## chlorine loss from adsorbed SiClF₃ (SiClF₃* → SiF₃* + Cl*) on the Si/Ti-terminated C54-TiSi₂(131) slab with bulk axes a < b < c
harmonic transition-state theory on rev-vdW-DF2 results
remark: this method missed its lab check on barriers
log10 of the forward rate constant in s⁻¹ (200 °C): 11.2
log10 of the forward rate constant in s⁻¹ (300 °C): 11.4
log10 of the forward rate constant in s⁻¹ (400 °C): 11.6
log10 of the backward rate constant in s⁻¹ (300 °C, per site at unit coverages): -5.1
log10 of the reaction probability per collision from the gas (300 °C): -0.2